DFT results

compound & space group & method & result \\
\hline
Ca2Co2B2P4O16(OH)2·4H2O & P-1 & r2SCAN+U & quadrupole coupling size (Co) 87.8 MHz; highest NQR line (Co) 17.4 MHz; field gradient Vzz (B) -0.36 ×10²¹ V/m²; field gradient's asymmetry (B) 0.60; quadrupole coupling size (B) 0.353 MHz; highest NQR line (B) 0.187 MHz \\
Y5In2Bi2 & Cmce & r2SCAN+rVV10 & quadrupole coupling size (Bi) 55.5 MHz; highest NQR line (Bi) 8.63 MHz \\
BiRe2O6 & C2/c & r²SCAN & quadrupole coupling size (Re) 239 MHz; highest NQR line (Re) 66.6 MHz \\
ThHfN2Te & P21/m & r²SCAN & quadrupole coupling size (Hf) 2836 MHz; highest NQR line (Hf) 604 MHz; field gradient Vzz (Te) -7.71 ×10²¹ V/m²; field gradient's asymmetry (Te) 0.75 \\
CoGeTeO6 & P-31c & r2SCAN+U & quadrupole coupling size (Ge) 11.0 MHz; highest NQR line (Ge) 1.83 MHz; field gradient Vzz (Te) 4.50 ×10²¹ V/m²; field gradient's asymmetry (Te) 0.00; field gradient Vzz (O) -11.9 ×10²¹ V/m²; field gradient's asymmetry (O) 0.63 \\
Hg5O4Br2 & Ibam & r²SCAN & quadrupole coupling size (Br) 42.1 MHz; highest NQR line (Br) 22.5 MHz \\
ZrTaB2 & Amm2 & r²SCAN & quadrupole coupling size (Ta) 919 MHz; highest NQR line (Ta) 197 MHz \\
Hf3TaSb & C2/m & r²SCAN & quadrupole coupling size (Sb) 139 MHz; highest NQR line (Sb) 41.6 MHz \\
MnSc2HfS6 & R3 & r²SCAN & quadrupole coupling size (Hf) 127 MHz; highest NQR line (Hf) 27.1 MHz \\
1T-VS2 & P-3m1 & r2SCAN+rVV10 & quadrupole coupling size (S) 6.38 MHz; highest NQR line (S) 3.19 MHz \\
ordered Mg0.5Hg0.5Br & R-3m & r2SCAN+rVV10 & quadrupole coupling size (Br) 5.39 MHz; highest NQR line (Br) 2.70 MHz \\
TiPdAs & Pnma & r²SCAN & quadrupole coupling size (As) 43.2 MHz; highest NQR line (As) 22.0 MHz \\
ordered Rb0.8K0.2F & I4/m & r²SCAN & quadrupole coupling size (K) 1.43 MHz; highest NQR line (K) 0.717 MHz \\
Ca3Mg2In & P4/mmm & r²SCAN & quadrupole coupling size (In) 102 MHz; highest NQR line (In) 17.0 MHz \\
CsSrTaSe4 & P21/m & r2SCAN+rVV10 & quadrupole coupling size (Sr) 28.4 MHz; highest NQR line (Sr) 4.65 MHz; field gradient Vzz (Ta) -7.82 ×10²¹ V/m²; field gradient's asymmetry (Ta) 0.69; quadrupole coupling size (Ta) 599 MHz; highest NQR line (Ta) 122 MHz \\
Sr2MgPd3Sb4 & P-4m2 & r²SCAN & quadrupole coupling size (Mg) 1.28 MHz; highest NQR line (Mg) 0.384 MHz \\